Calculated properties

| Crystal | Symmetry | Case | Functional | Remark | Highest zone-center phonon frequency [cm-1] |
|---|---|---|---|---|---|
| NiAs-type titanium monosulfide | - | +1.5% shear strain between [11-20] and [1-100] | PET-OMat-S (machine-learned potential) | without LO-TO splitting | 366 |
| Al4NiPdY2 | Amm2, #38 | - | PET-OMat-S (machine-learned potential) | without LO-TO splitting | 363 |
| HfMoSi6Ti | P2, #3 | - | DFT-PBEsol | without LO-TO splitting | 410 |
| CdS2Se4Zn5 | P1, #1 | - | DFT-r2SCAN | without LO-TO splitting | 312 |
| MoRhTa2 | P4/mmm, #123 | - | DFT-r2SCAN | doubtful: differences from other cells or methods may come from unequal k-meshes, smearings or other settings; without LO-TO splitting | 248 |
| AlCGd3 | Pm-3m, #221 | - | HSEsol | without LO-TO splitting | 250 |
| Al3Ir2Mg3Rh | P-62m, #189 | - | PET-OMAD-S (machine-learned potential) | without LO-TO splitting | 374 |
| IrV3Zr2 | R-3m, #166 | - | DFT-HSE06 | without LO-TO splitting | 351 |
| hexagonal close-packed ruthenium | - | -1.5% uniaxial strain along [0001] | DFT (LDA) | without LO-TO splitting | 292 |
| CsLiHgF6 | P312 | - | DFT-HSE06 | without LO-TO splitting | 465 |
| PdTaZn2 | P4/mmm, #123 | - | DFT-HSE06 | without LO-TO splitting | 210 |
| Ag2BMg2Pt4 | I4/mmm, #139 | - | PET-OMAD-S (machine-learned potential) | without LO-TO splitting | 671 |
| N3ScW | Ama2, #40 | on the lattice of YWN3 | DFT-r2SCAN | without LO-TO splitting | 960 |
| CoPd2Si6 | P-3m1 | - | PET-OMat-S (machine-learned potential) | doubtful: it relaxed to a cell whose proportions differ from the given one's by over 8%; without LO-TO splitting | 367 |
| Al2CuPt2Ru | P-4m2, #115 | - | DFT-PBEsol | without LO-TO splitting | 335 |
| AgAsCa2 | Fm-3m, #225 | - | DFT-PBEsol | without LO-TO splitting | 188 |